Simulation summary

gaseous TaCl4(OMe), name: tetrachloro(methoxo)tantalum
functional: ωB97X-D3(BJ)
largest Cl–Ta–O bond angle: 173 deg

gaseous TaOCl3⁺, doublet, cation of: trichlorooxotantalum
functional: ωB97X-D3(BJ)
largest Cl–Ta–O bond angle: 109 deg

gaseous TaCl5(OH2)⁻, doublet, anion of: aquapentachlorotantalum
functional: ωB97X-D3(BJ)
largest Cl–Ta–O bond angle: 170 deg

gaseous TaCl4(OAc), name: (acetato)tetrachlorotantalum
functional: ωB97X-D3(BJ)
largest Cl–Ta–O bond angle: 156 deg
θ(O–Ta–O): 60 deg

gaseous TaCl4(OEt), name: tetrachloro(ethoxo)tantalum
functional: ωB97X-D3(BJ)
largest Cl–Ta–O bond angle: 117 deg